With LDA, we obtain for Al (aluminium) [No. 63] an average DOS within approximately ±0.2 eV of the Fermi level of 0.387 states/eV per atom and a Fermi velocity averaged over the Fermi surface of 12.84 10⁵ m/s.

Calculations on Ta2C [R-3m] (on the lattice of Hf2C) with AM05 yield an average DOS within approximately ±0.2 eV of the Fermi level of 0.648 states/eV per atom and a Fermi velocity averaged over the Fermi surface of 2.906 10⁵ m/s.